Formula	Space group	Case	Method	Remark	Result
wurtzite-type Al$_{0.75}$Sc$_{0.25}$N with zinc substituted on 8.33% and titanium on 8.33% of the cation sites	-	zero stress, single Al$_{28}$Sc$_{12}$Ti$_4$Zn$_4$N$_{48}$ SQS, homogeneous polarization switching via the nonpolar h-BN-like phase	r2SCAN+rVV10	not checked against measurements	polarisation switching barrier 77.9 meV per formula unit; energy of the switched state referenced to the as-built state, dopants staying on the same sites 8.6 meV per formula unit; P$_s$ along c (ΔP/2) 111.9 μC/cm2
wurtzite AlN	P63mc	S on N's site next to a vacancy of Al, charge -1, spin 1/2, about C1 symmetry, nucleus: Al with 3 N at 1.86 to 1.88 Å and 1 S at 2.23 Å, 5.16 Å from the atom with the most spin	HSE	-	aluminum-27 nuclear quadrupole coupling eQV_zz/h 8.07 MHz; asymmetry parameter η 0.31; Voronoi spin population of the atom 0.009 electrons; PAW-sphere p spin population of the atom 0.003 electrons; d-orbital spin population in the atom's PAW sphere 0.001 electrons